Q: What does r2SCAN give for a cobalt interstitial (Coᵢ) in tetragonal HfO₂ (remark: this charge state isn't settled)?
A: The Bader charge of the Co atom (defect charge +7) is 1.70 e, the Bader charge of the Co atom (defect charge +6) is 1.57 e, the Bader charge of the Co atom (defect charge +5) is 1.36 e, the Bader charge of the Co atom (defect charge +3) is 1.36 e, the Bader charge of the Co atom (defect charge +2) is 1.22 e and the Bader charge of the Co atom (defect charge +1) is 0.83 e.

Q: What does r2SCAN give for a cobalt-on-zinc substitution (Co_Zn) in zinc-blende ZnS (F-43m)?
A: The Bader charge of the Co atom (defect charge 0) is 0.97 e and the Bader charge of the Co atom (defect charge -1) is 0.65 e.

Q: What does r2SCAN give for Co on Ga's site in GaAl3P4 (P-43m) (an ordered alloy) (remark: this charge state isn't settled)?
A: The Bader charge of the Co atom (defect charge 0) is 0.55 e.

Q: What does r2SCAN give for Co on Ga's site in alpha-Ga2O3 (R-3c) (remark: this charge state isn't settled)?
A: The Bader charge of the Co atom (defect charge +3) is 1.79 e.